Computed values

formula & case & functional & remark & surface stress component parallel to the 7.13 Å lattice vector (positive = tensile) [N/m] & τ$_⊥$ (surface stress normal to the 7.13 Å cell edge, tension positive) [N/m] & magnitude of the shear component of the surface stress along the 7.13 Å axis [N/m] \\
\hline
free-standing (101) slab of tetragonal (P42/nmc) HfO$_2$ with 2 cation layers & indexed on a 3.6 × 3.6 × 5.2 Å cell, with 4 H2O taken up on each face per 45 Å² cell & r2SCAN+rVV10 & not checked against measurements; it may have no barrier to the lower form; only metastable & -1.16 & 1.52 & 0.01 \\